We ran r2SCAN+U on Ga2Mo3O12 (01-12) (#167) (on: cation) and found that its adsorption energy of H2O on a metal or metalloid ion is -1.11 eV, its adsorption energy of NH3 on a metal or metalloid ion is -1.47 eV and its adsorption energy of H2O on a metal or metalloid ion less that of NH3 is 0.36 eV.
In experiments on the (110) surface of GaSb (F-43m), the ionisation energy is 4.76 eV (single crystal, (110) face, photoelectric threshold) and the electron affinity is 4.06 eV (single crystal, (110) face, photoelectric threshold minus gap). We ran HSE06, as a correction to r2SCAN+rVV10 on GaSb (110) and found that its ionisation energy by HSE06 is 4.74 eV and its electron affinity by HSE06 at the most stable face is 3.63 eV.
We ran r²SCAN on Ni2Pt (001) (#123) (slab: large) and found that its adsorption energy of H2O by r2SCAN is -0.50 eV.
We ran r²SCAN on La6Cu5Sb8 (110) (#82) and found that its surface energy is 0.92 J/m².
We ran r2SCAN+U on Ba2CoSbO6 (#38) and found that its formation energy is -2.24 eV per atom.
We ran r2SCAN+rVV10 on TiGa23Al8Sb32 (#35) and found that its computed band gap is 0.41 eV.
When LiCaP (Pnma) is calculated with r²SCAN, the electronic permittivity by r2SCAN is 7.28.
We ran r²SCAN on AgVWO6 (10-2) (#2) and found that its surface energy is 0.40 J/m².
We ran PBEsol on MgB2C2 (#162) and found that its shear modulus is 106 GPa and its Young's modulus is 260 GPa.
We ran r²SCAN on Zr2IrAl3 (20-25) (#166) and found that its work function is 3.97 eV.
We ran HSE06 on Zn4Ta2O9 (#165) (carriers: electrons) and found that its electron mass in HSE06, in the lightest direction is 0.45 mₑ, its electron mass in HSE06, in the heaviest direction is 0.80 mₑ, its assured density-of-states mass of the electrons in HSE06 is 0.53 mₑ, its complexity factor of the electrons in HSE06 is 1, its assured complexity factor of the electrons in HSE06 is 1 and its least vertical distance from the electrons' band to the next, near its edge, in HSE06 is 0.27 eV.
When Mn4Co3 (#148) is calculated with r²SCAN, the formation energy is -0.16 eV per atom.
We ran r²SCAN on Sc2HfO5 (#2) (remark: without LO-TO splitting) and found that its highest zone-center phonon is 715 cm⁻¹.
When CoIrSi2 (#11) is calculated with r²SCAN, the density is 10.01 g/cm³, the energy above competing phases is 50 meV/atom, the cohesive energy is 5.85 eV/atom and the states at Fermi level is 0.27 per eV per atom.
When ordered BeGe0.5Si0.5N2 (100) (#82) is calculated with r²SCAN, the surface energy is 3.80 J/m².
We ran r2SCAN+rVV10 on CsCdInS3 (#15) and found that its magnetic moment is 0.00 μB per atom.